{"compound": "clean Si(100) surface with the p(2×2) buckled-dimer reconstruction", "system": "one impact of a neutral 50 eV Ar atom, incident at 30° from the normal, on a line that passes 0.69 Å from Si at the top and 1.27 Å from Si 1.4 Å below the top, slab at 0 K", "method": "r2SCAN+rVV10 on r2SCAN geometries", "remark": "not checked against measurements; not converged with the k-mesh; one trajectory, not a mean", "lasting energy change (of the relaxed slab and whatever left it, at rest, over the untouched slab and the free projectile) [eV]": 9.04}
{"compound": "interstitial oxygen in amorphous indium zinc oxide (In:Zn = 1:1)", "system": "at a site where it rests at charge 0 as a peroxide ion, with O bonded to Zn at 1.99 Å, Zn at 2.16 Å, In at 2.21 Å, and O bonded to Zn at 2.12 Å, Zn at 2.19 Å, In at 2.30 Å, Fermi level at the conduction band minimum, against ½O2", "method": "HISS", "remark": "a learned potential made the glass; not checked against measurements, and a related check on crystals missed; one site in one model; includes a lasting rearrangement of the glass", "formation energy (charge -2) [eV]": -1.43}
{"compound": "Sn at the (11-24)[1-100] symmetric tilt grain boundary of hcp Ru", "system": "Ru substitutional site, 1.8 Å off the boundary plane, 1 solute/0.65 nm²", "method": "r2SCAN meta-GGA", "remark": "this method missed its lab check", "segregation energy from a substitutional site in bulk Ru (negative if bound) [eV]": -0.59}
{"compound": "HfO2", "space_group": "Pca21", "system": "Zr on Hf's site next to Zr on Hf's site, charge -1, spin 1/2, about C1 symmetry, nucleus: Zr with 7 O at 2.08 to 2.27 Å, part of the defect and with the most spin", "method": "PBEsol on HSE06 geometries", "remark": "hardly checked against measurements for such a metal; the electron may be partly the host's own; the orbital term is left out, and may be large; the isotropic part lacks core polarization", "axial ⁹¹Zr hyperfine coupling b (A∥ = a + 2b) [MHz]": -12.0}
{"compound": "RhCl(PF3)2 on the (111) surface of rhodium precovered with 10.2 oxygen atoms per nm²", "system": "in-plane cell area 1.57 nm²", "method": "rev-vdW-DF2", "shortest bond from adsorbate Rh to surface Rh [Å]": 2.62, "shortest bond from adsorbate Cl to surface Rh [Å]": 2.37, "Rh-Cl bond length within the adsorbate [Å]": 2.49, "Rh-P bond length within the adsorbate [Å]": 2.21, "longest F-P bond length within the adsorbate [Å]": 1.57}
{"compound": "low quartz (silicon dioxide)", "system": "Mg incorporated on the Si sublattice next to Hf incorporated on the Si sublattice, charge -1, spin 1/2, about C1 symmetry, nucleus: Si with 4 O at 1.61 to 1.62 Å, 3.14 Å from the atom with the most spin", "method": "HSE06 hybrid DFT", "remark": "HSE06, which gave the structure, may spread the hole too far; the isotropic part lacks core polarization", "isotropic ²⁹Si hyperfine coupling a [MHz]": 0.31, "axial ²⁹Si hyperfine coupling b (A∥ = a + 2b) [MHz]": -0.43}
{"compound": "the aqueous cleavage of the Si-Si bond of SiHF-Si on an edge of a ten-atom cage cut from silicon and capped with H, as on a (100) face (a cluster model of silicon) by water (helped by NH3)", "system": "3 further explicit waters, etchant at 1 mol/L, associative path", "method": "LC-ωPBE-D3(BJ)/SMD//B3LYP-D4", "remark": "this method missed its lab check", "Gibbs energy of the reactant complex relative to the separated reactants (25 °C) [kJ/mol]": 25.9, "Gibbs energy of the first transition state relative to the separated reactants (Si-O forms and H transfer, 25 °C) [kJ/mol]": 22.8, "Gibbs energy of the first intermediate relative to the separated reactants (adduct, 25 °C) [kJ/mol]": 16.7, "Gibbs energy of the second intermediate relative to the separated reactants (with the bond broken and a new group on the center, 25 °C) [kJ/mol]": 35.7, "Gibbs energy of the third transition state relative to the separated reactants (H transfer, 25 °C) [kJ/mol]": 36.2, "Gibbs energy of the product complex relative to the separated reactants (25 °C) [kJ/mol]": -57.3}
{"compound": "gallium(III) nitride", "system": "Sc incorporated on the Ga sublattice next to Li incorporated on the Ga sublattice, charge 0, spin 1, about Cs symmetry, nucleus: Ga with 4 N at 1.93 to 1.96 Å, 1.96 Å from the atom with the most spin, mean of 2 alike", "method": "DD-PBE0 on HSE06 geometries", "quadrupole coupling eQVzz/h of ⁶⁹Ga [MHz]": 14.0, "net spin on the atom (in its Voronoi cell) [electrons]": -0.003}
{"compound": "excess hydrogen atom in a-W36Si14N50", "system": "without quantum tunnelling, averaged across cells", "method": "PBEsol + harmonic transition-state theory on rescaled r2SCAN geometries and vibrations", "remark": "not checked against measurements; a site's energy may be too low, if the glass itself settled; for H in metallic glasses such barriers are mostly above the measured ones; a learned potential made the glass; may be off by several orders of magnitude", "log10 of the diffusivity in m²/s (25 °C)": -32.5, "log10 of the diffusivity in m²/s (100 °C)": -27.3, "log10 of the diffusivity in m²/s (400 °C)": -17.9}
{"compound": "adsorbed Zn cluster of size n = 4 on Ir(111)", "system": "not reacted with the substrate", "method": "r2SCAN+rVV10", "remark": "this method missed its lab check; a larger cell may hold a lower, longer shape", "energy of the heaped or upright form less the flat-lying form [eV]": 1.11}
{"compound": "Cu impurity at the Sigma 3 (111) symmetric tilt boundary about [1-10] in bcc W", "system": "preferred interstitial site, areal solute density 1/0.70 nm⁻²", "method": "r2SCAN meta-GGA", "remark": "this method missed its lab check", "segregation energy from a substitutional site in bulk W (negative if bound) [eV]": -1.49}
{"compound": "gallium aluminum antimonide GaAlSb2", "space_group": "P-4m2, #115", "system": "Fe incorporated on the Al sublattice, atomically ordered alloy", "method": "DD-RSH-CAM", "remark": "this method missed its lab check", "highest stable charge [e]": 0.00, "lowest stable charge [e]": -1}
{"compound": "single O vacancy near where Al2O3 meets the In-terminated (001) face of InP", "system": "1.1 Å into the amorphous Al2O3 from interface 1, the upper cation-terminated (001) face of InP against Al2O3, at a site bonded to 2 Al + 1 In", "method": "HSE06 hybrid DFT", "remark": "one site in one model; shallow levels aren't counted; a lower structure may be missing", "stable charge with the Fermi level at the VBM of InP [e]": 2, "stable charge with the Fermi level at the CBM of InP [e]": 0.00}
{"compound": "In-Ga-Zn oxide (amorphous, 3:2:1 metal atomic ratio)", "system": "O atom (bonded to 2 Ga and 1 Zn; 3.05 Å from the defect) at interstitial H (charge -1; as a hydroxyl; nearest metals Zn at 2.2 Å, Zn at 2.4 Å, Zn at 2.5 Å, In at 3.0 Å and In at 3.1 Å)", "method": "r2SCAN meta-GGA", "remark": "such values missed their lab check; a learned potential made the glass; the structure isn't a minimum in HSE06; it may ionize in a larger cell; metals trap two of the electrons, and in HSE06 such forms are almost never as stable as charge +1", "quadrupole coupling C_Q of ¹⁷O [MHz]": 5.84, "field-gradient asymmetry η": 0.20}
{"compound": "WO2Cl2 + SiHCl3 → WO2(SiCl3)Cl + HCl (silylation, gas phase)", "method": "ωB97M-V//ωB97X-D3(BJ)", "remark": "not checked against measurements", "reaction enthalpy at 298 K [kJ/mol]": 120.5, "Gibbs energy of reaction at 100 °C and 1 bar [kJ/mol]": 125.1, "Gibbs energy of reaction at 200 °C and 1 bar [kJ/mol]": 127.4, "Gibbs energy of reaction at 300 °C and 1 bar [kJ/mol]": 129.9, "Gibbs energy of reaction at 400 °C and 1 bar [kJ/mol]": 132.4}
{"compound": "cubic ZnS (F-43m) with In on 6.25% of the Zn sites (1.6×10²¹ cm⁻³)", "system": "periodic array of neutral dopants, at the undoped r2SCAN lattice, no spin-orbit coupling", "method": "LAK on r2SCAN geometries", "remark": "not checked against measurements", "mean energy of the minority-spin In s level in the conduction band (above the valence band edge) [eV]": 3.50, "bottom of the minority-spin In s level in the conduction band (above the valence band edge) [eV]": 3.08, "top of the minority-spin In s level in the conduction band (above the valence band edge) [eV]": 3.57, "filling of the minority-spin In s level in the conduction band [%]": 0.0, "share on In of the minority-spin In s level in the conduction band [%]": 45}
{"compound": "scission of the Hf–O linkage in Hf(OH)3–OTi(OH)3 (cluster representing doped or mixed HfO2) by HF in the presence of H3O⁺ in water", "system": "route starting with metal binding of the new group, in 1 M pre-associated etchant with 3 extra explicit solvent waters", "method": "ωB97M-V/SMD//B3LYP-D4", "remark": "this method missed its lab check; includes the metal's uptake of water; the metal may hold too few waters; forms with a further bridge, which can be much lower, were left out", "Gibbs energy of the first transition state relative to the separated reactants (Hf-F forms, 25 °C) [kJ/mol]": -72.5, "Gibbs energy of the first intermediate relative to the separated reactants (with the bond whole and a new group other than water on the metal, 25 °C) [kJ/mol]": -152.0, "Gibbs energy of the second intermediate relative to the separated reactants (with the bond whole and a new group other than water on the metal, 25 °C) [kJ/mol]": -134.5, "Gibbs energy of the third transition state relative to the separated reactants (Hf-O breaks, 25 °C) [kJ/mol]": -81.6}
{"compound": "PtAl2", "space_group": "Fm-3m", "system": "interstitial Ar, most stable site, Ar takes a site of Pt and pushes that atom out, Ar next to 8 Al and 1 Pt, host Pt displaced off the lattice sites", "method": "r2SCAN meta-GGA", "shortest Ar-Al distance [Å]": 2.90, "shortest Ar-Pt distance [Å]": 3.39, "distance of Ar from the nearest ideal Pt site (a vacated one) [Å]": 0.59}
{"compound": "gas-phase dissociative ionization e⁻ + MgCp2(NH3) → MgCp2⁺ + NH3 + 2 e⁻", "method": "r2SCAN-D4//ωB97X-D3(BJ)", "remark": "not checked against measurements", "thermochemical threshold energy at 0 K [eV]": 8.03}
{"compound": "tungsten disilicide", "space_group": "I4/mmm, #139", "system": "(111)-oriented surface, W atom 0.67 Å below the outermost atom of a relaxed 16.3 Å thick C11b slab, (1×1) surface unit cell, cleaved between layers 0.37 Å apart, silicon-terminated top and bottom", "method": "r2SCAN meta-GGA", "outward displacement from the bulk site [Å]": -0.11, "lateral displacement from the bulk site [Å]": 0.05, "Bader charge [e]": 0.16, "shortest W-Si distance [Å]": 2.447}
{"compound": "indium(III) phosphide", "system": "P monovacancy next to Si incorporated on the In sublattice, charge +1, spin 1/2, about Cs symmetry, nucleus: P with 4 In at 2.55 to 2.57 Å, 6.27 Å from the atom with the most spin", "method": "DD-PBE0 on HSE06 geometries", "remark": "the isotropic part lacks core polarization", "isotropic ³¹P hyperfine coupling a [MHz]": 30.6, "axial ³¹P hyperfine coupling b (A∥ = a + 2b) [MHz]": 6.53}
{"compound": "InF3(01-12)", "system": "reaction In* + 3 F* + 2 Hdmae(g) → In vacancy + InF(dmae)2(g) + 2 HF(g) (dmae = 2-dimethylaminoethoxide) at a top In atom (originally bonded to 6 F), 1.17 nm² cell", "method": "RPBE//r2SCAN+rVV10", "remark": "r2SCAN+rVV10 missed its lab check on which materials etch", "overall reaction energy per atom removed [eV]": 2.88}
{"compound": "clean anatase-TiO2(101) slab", "system": "Cl atom (bonded to Cl, and to Ti of the surface) of intact adsorbed Cl2, adsorbate coverage of 0.86 per nm²", "method": "HSE06 ΔSCF on r2SCAN+rVV10 geometries", "remark": "not checked against measurements; less sure, as electrons probably drifted into a level that the hole pulls down", "core-level Cl 2p3/2 binding-energy shift (relative to Cl bonded to Cl in gaseous Cl2) [eV]": -0.93}
{"compound": "In-Ga-Zn oxide (amorphous, 1:2:1 metal atomic ratio)", "system": "O atom (neighbours Ga at 1.83 Å (which has 4 O), Ga at 1.90 Å (3 O), In at 2.22 Å (6 O); 3.27 Å from the defect) at an O vacancy holding one H (charge 0; as H on metal; the missing O was bonded to 1 In, 1 Ga and 1 Zn; nearest metals Ga at 1.8 Å, Zn at 2.2 Å, In at 2.5 Å, Zn at 3.2 Å and Ga at 3.2 Å)", "method": "LAK on r2SCAN geometries", "remark": "a learned potential made the glass; this form is never the stable one in HSE06", "net s spin on the atom (in its PAW sphere) [electrons]": 0.010, "net p spin on the atom (in its PAW sphere) [electrons]": 0.058}
{"compound": "cleavage of one Al–F bond in adsorbed Al(N(CH3)2)F2 to give adsorbed Al(N(CH3)2)F and F on Al-terminated NiAl(100)", "method": "harmonic transition-state theory on RPBE//rev-vdW-DF2", "log10 of the forward rate constant in s⁻¹ (200 °C)": 8.6, "log10 of the forward rate constant in s⁻¹ (300 °C)": 9.4, "log10 of the forward rate constant in s⁻¹ (400 °C)": 9.9, "log10 of the backward rate constant in s⁻¹ (300 °C, per site at unit coverages)": 7.9, "log10 of the reaction probability per collision from the gas (300 °C)": 0.0}
{"compound": "lone Ir adatom on 3% biaxially compressed Al(111)", "method": "r2SCAN+rVV10", "remark": "this method missed its lab check on metal adatoms", "adsorption energy from the free atom (negative if bound) [eV]": -6.547}
{"compound": "sodium in place of an molybdenum atom in amorphous MoN", "system": "mean of the per-site values", "method": "r2SCAN meta-GGA", "remark": "not checked against measurements; a learned potential made the glass; only 2 sites gave a value; sites were chosen for an easy hop of the host's atom", "binding energy to a neighbouring Mo vacancy (positive if they attract) [eV]": 0.84}
{"compound": "near-interface Si dangling bond (back-bonds: 2 Si, 1 O) + S, HfO2/SiO2/Si(001)", "system": "0.5 Å from the bottom SiO2/Si(001) interface (interface 4), on the Si side", "method": "TASK", "remark": "one site in one model; shallow levels aren't counted; a lower structure may be missing; its depth differs with its charge", "stable charge across the gap of Si [e]": -1}
{"compound": "product complex for the gas-phase protonolysis reaction AlH2F + H2 → AlH3 + HF", "system": "2S+1 = 1", "method": "ωB97M-V//ωB97X-D3(BJ)", "remark": "not checked against measurements", "enthalpy at 298 K relative to the separated reactants [kJ/mol]": 139.2}
{"compound": "single Ti adatom at a triangular-microfacet step edge (B step) on the (111) face of Ag", "method": "r2SCAN+rVV10", "remark": "this method missed its lab check on metal adatoms; one such structure, met by chance", "adsorption energy from the free atom, once it has entered or rearranged the surface [eV]": -3.665}
{"compound": "(100)-oriented t-ZrO2 (P42/nmc) between two ruthenium (0001) electrodes shorted together", "system": "8 cation planes thick, clamped to the polar phase's lattice, pseudocubic indices, fourfold axis in the plane along the polar phase's long axis, hcp Ru strained to fit the film, abrupt single-domain model, planes counted from an interface, mean of both sides", "method": "r2SCAN+rVV10", "remark": "not checked against measurements; the electrode is strained by up to 5.5%; the film's middle turned polar", "density of states at the Fermi level in cation plane 1 [per eV per cation]": 0.0985, "density of states at the Fermi level in cation plane 2 [per eV per cation]": 0.0046, "density of states at the Fermi level in cation plane 3 [per eV per cation]": 0.000405, "density of states at the Fermi level in cation plane 4 [per eV per cation]": 2.6e-05}
{"compound": "bare cubic TaN(100), distorted", "system": "C atom (in C6H18N3Sn; bonded to 3 H and N; one of 6 alike) of reacted Sn(NMe2)4 (split into C6H18N3Sn (on Ta) and C2H6N (on Ta)), coverage 0.65 per nm²", "method": "r2SCAN on r2SCAN+rVV10 geometries", "remark": "the thin slab distorts; the surface is metastable, as it has a lower form; other products may be lower", "Bader charge of C (ground state) [e]": 0.30, "Bader charge of C (with the core hole, counting its charge) [e]": -0.82, "adsorbate's gain of Bader electrons with the core hole (which overstates the charge transfer)": 0.47, "range of the initial-state C 1s shifts over the like atoms (highest less lowest) [eV]": 0.29}